Computed values

RPBE gives interstitial C at the 1/2⟨111⟩ screw dislocation in Fe in Im-3m (Burgers vector 1/2⟨111⟩, line along ⟨111⟩, one defect per 7.4 Å of line) (remark: functionals differ widely in iron) a Hirshfeld moment of C (in the bulk) of 0.08 μB.